[r²SCAN on r²SCAN+rVV10 geometries] bare CoSi2(111), ending in a Si-Co-Si trilayer, surface Si atom (bonded to 3 Co and 3 Si, and to S of the adsorbate; level with the adsorbate-free surface's top heavy atom) beside reacted SF4 (split into FS (on Co and Si) and 3 × F (on Si)), coverage 0.91 per nm² (remark: other products may be lower): Si Bader charge (ground state) = 0.92 e, Bader charge of Si with the core hole (hole charge included) = -0.10 e
[r²SCAN on r²SCAN+rVV10 geometries] clean (100) surface of silicon with p(2×2) ordering of buckled dimers, surface Si atom (bonded to 2 Si, and to O of the adsorbate; 0.5 Å below the adsorbate-free surface's top heavy atom) beside reacted N2O (split into N2 (with no bond to the surface) and O (on Si)), coverage 0.85 per nm² (remark: other products may be lower): Si Bader charge (ground state) = 0.50 e
[r²SCAN on r²SCAN+rVV10 geometries] dried a-SiO2 with strained, exposed Si atoms and 1.4 free OH groups per nm², Si atom (bonded to 2 N and 2 C) of intact adsorbed SiMe2(NMe2)2, coverage 0.69 per nm² (remark: one small patch, and a learned potential made the glass; the surface is metastable, as it has a lower form): Si Bader charge (ground state) = 2.91 e, Bader charge of Si with the core hole (hole charge included) = 2.32 e, gain in QTAIM electron population of the adsorbate due to the core hole (exaggerates the charge transfer) = 0.08
[r²SCAN on r²SCAN+rVV10 geometries] clean p(2×2)-reconstructed Si0.5Ge0.5(100) surface with asymmetric dimers, surface Si atom (bonded to Si and 2 Ge, and to C of the adsorbate; 0.5 Å below the adsorbate-free surface's top heavy atom) beside reacted AlMe3 (split into C2H6Al (on Ge and Si) and CH3 (on Si)), coverage 0.82 per nm² (remark: one random arrangement of the alloy; other products may be lower): Si Bader charge (ground state) = 0.49 e, Bader charge of Si with the core hole (hole charge included) = -0.37 e
[r²SCAN on r²SCAN+rVV10 geometries] 4H-SiC(0001), with one H on each top Si atom, surface Si atom (bonded to H and 3 C; level with the surface's top heavy atom; one of 12 alike): Si Bader charge (ground state) = 2.72 e, Bader charge of Si with the core hole (hole charge included) = 1.69 e
[r²SCAN on r²SCAN+rVV10 geometries] clean NiSi(010) (Pnma setting, b the shortest axis), surface Si atom (bonded to 4 Ni and Si, and to B of the adsorbate; 0.1 Å above the adsorbate-free surface's top heavy atom) beside reacted BCl3 (split into BCl2 (on Ni and Si) and Cl (on Si)), coverage 0.89 per nm² (remark: the thin slab distorts; the surface is metastable, as it has a lower form; other products may be lower): Si Bader charge (ground state) = 0.54 e, Bader charge of Si with the core hole (hole charge included) = -0.44 e
[r²SCAN on r²SCAN+rVV10 geometries] clean β-Si3N4(0001) surface, surface Si atom (bonded to 3 N, and to Cl of the adsorbate; 0.2 Å below the adsorbate-free surface's top heavy atom) beside the adsorbed product of the step HfCl3* → HfCl2* + Cl* (earlier: HfCl4 dissociates at its bond to Cl), coverage 0.67 per nm² (remark: the surface is metastable, as it has a lower form; the product may have lower forms): Si Bader charge (ground state) = 3.03 e, Bader charge of Si with the core hole (hole charge included) = 2.88 e
[r²SCAN on r²SCAN+rVV10 geometries] HfO2(-111) (monoclinic, hydroxylated, 2.3 terminal OH nm⁻² + 2.3 bridging OH nm⁻²), Si atom (bonded to 2 N and 2 C) of intact adsorbed SiMe2(NMe2)2, coverage 0.76 per nm²: Si Bader charge (ground state) = 2.91 e, Bader charge of Si with the core hole (hole charge included) = 2.34 e, gain in QTAIM electron population of the adsorbate due to the core hole (exaggerates the charge transfer) = 0.11
[r²SCAN on r²SCAN+rVV10 geometries] bare Rh(111), Si atom (in SiH; bonded to H, and to 3 Rh of the surface) of reacted SiH3 (split into SiH (on Rh) and 2 × H (on Rh)), coverage 1.01 per nm² (remark: other products may be lower): Si Bader charge (ground state) = 1.65 e, Bader charge of Si with the core hole (hole charge included) = 0.45 e, gain in QTAIM electron population of the adsorbate due to the core hole (exaggerates the charge transfer) = 1.86
[DFT-r2SCAN] sinoite (Si2N2O), O-site F adjacent to an interstitial H atom (F_O–H_i), charge -2, atom: Si with 1 H at 1.56 Å, 1 F at 1.75 Å, 3 N at 1.90 to 1.97 Å and 1 Si at 2.36 Å, 1.0 Å from the defect: net Bader charge on Si in the ground state = 2.81 e, change in Si Bader charge relative to the perfect crystal = -0.32 e
[r²SCAN (VASP)] BP (No. 216), Si substituting for B at the (111) coherent twin boundary, a rotation twin, charge +1: QTAIM charge of Si in the site adjacent to the fault plane = 2.2 e, distance from Si on the site closest to the fault plane to its nearest P neighbor = 2.167 Å, Si off-site displacement (site nearest the fault plane) = 0.01 Å, Q_Bader(Si), far from the fault = 2.2 e, shortest Si–P bond length far from the fault = 2.165 Å, off-site shift Δr(Si) at a site remote from the fault = 0.01 Å
[r²SCAN on r²SCAN+rVV10 geometries] bare, unpassivated (001) surface of the C54 polymorph of TiSi2, surface Si atom (bonded to 2 Si and 4 Ti, and to Si of the adsorbate; 0.1 Å below the adsorbate-free surface's top heavy atom) beside intact adsorbed SiF4, coverage 0.64 per nm² (remark: the thin slab distorts; the surface is metastable, as it has a lower form; a bond of the surface opens): Si Bader charge (ground state) = -0.44 e, Bader charge of Si with the core hole (hole charge included) = -1.35 e
[r²SCAN on r²SCAN+rVV10 geometries] bare TiN(100), Si atom (bonded to 2 N and 2 C) of intact adsorbed SiMe2(NMe2)2, coverage 0.86 per nm²: Si Bader charge (ground state) = 2.90 e
[r²SCAN on r²SCAN+rVV10 geometries] hydroxylated α-Al2O3 (0001) facet with bridge-bonded OH at a surface concentration of 15.3/nm², Si atom (bonded to 3 Cl and Si) of intact adsorbed Si2Cl6, coverage 0.73 per nm² (remark: partly dissociated, with a bond stretched by over 18%; a bond of the surface opens): Si Bader charge (ground state) = 2.01 e, Bader charge of Si with the core hole (hole charge included) = 1.35 e, gain in QTAIM electron population of the adsorbate due to the core hole (exaggerates the charge transfer) = 0.13